First-principles data

Task: estimate the PET-OMat-S (machine-learned potential) result for NiPt2Y2 (Immm, orthorhombic).
Answer: incompressibility 121 GPa

Task: estimate the MACE-MPA-0 (machine-learned potential) result for Mo3Nb2Ti (Cmmm, orthorhombic).
Answer: incompressibility 211 GPa